Simulation summary

DFT-PBEsol gives SnLa [#63] (r2SCAN-relaxed structure, c < a < b) a ρλ along the a axis at constant λ of 78.4 ×10⁻¹⁶ Ω m², a ρ₀λ product along b (constant mean free path approximation) of 32.7 ×10⁻¹⁶ Ω m², a c-axis ρ₀λ figure of merit in the constant-mean-free-path approximation of 11.2 ×10⁻¹⁶ Ω m² and a ρ×λ figure of merit (constant mean free path, from the isotropic average of the conductivity tensor) of 22.6 ×10⁻¹⁶ Ω m².